Computed values

crystal & system & functional & result \\
\hline
tetragonal HfO$_{2}$ (P42/nmc) with Si on 6.25% of cation sites in a layer-by-layer filling of adjacent cation planes normal to the polar phase's b axis & stress-free, Hf30Si2O64 cell & r2SCAN+rVV10 & Si effective coordination number 4.0; average length of bonds to Si 1.666 Å; Hf effective coordination number 6.6; average length of bonds to Hf 2.134 Å; O effective coordination number 3.0; average length of bonds to O 2.070 Å \\
monoclinic ZrO$_{2}$, space group P21/c, with Si substituted on 6.25% of the cation sublattice & clamped to the polar phase's (111) plane at +3% biaxial strain, in its own lowest orientation, one quasi-random Zr30Si2O64 cell & r2SCAN+rVV10 & Si effective coordination number 5.0; average length of bonds to Si 1.780 Å; Zr effective coordination number 6.5; average length of bonds to Zr 2.137 Å; O effective coordination number 3.1; average length of bonds to O 2.093 Å \\